First-principles data

PBEsol run on In4ScAlN6 (space group P3m1, trigonal) (remark: doubtful) finished: ΔHf = -0.47 eV per atom
vdW-DF run on MoTaNbC3 (space group P3m1, trigonal) (remark: doubtful: it includes the strain energy of another functional's geometry) finished: ΔHf = -0.43 eV per atom
LDA run on HfSSe (space group P3m1) finished: ΔHf = -1.52 eV per atom
PET-MAD-S 1.6 (machine-learned potential) run on Ga2AlP3 (space group P6_3mc, hexagonal) finished: ΔHf = -0.59 eV per atom